First-principles data

| Crystal | Symmetry | System | Method | N(E) within ~0.4 eV of EF [states/eV per atom] |
|---|---|---|---|---|
| MoAl5 | C2/c | Pb substituting for Mo, 1 in 6 | PBEsol | 0.376 |